DFT results

formula, system, functional, base-10 logarithm of the per-site forward rate constant in s⁻¹ at 200 °C and unit coverages, base-10 logarithm of the per-site forward rate constant in s⁻¹ at 300 °C and unit coverages, base-10 logarithm of the per-site forward rate constant in s⁻¹ at 400 °C and unit coverages, base-10 logarithm of the per-site reverse rate constant in s⁻¹ at 300 °C and unit coverages
reaction Rh(acac)(cod)* + O* → Rh(CH3C(O)CHC(CH2)O)(cod)* + OH* on Rh(211), "acac: acetylacetonate, cod: 1,5-cyclooctadiene", harmonic transition-state theory on RPBE//rev-vdW-DF2, 2.3, 4.1, 5.4, -2.5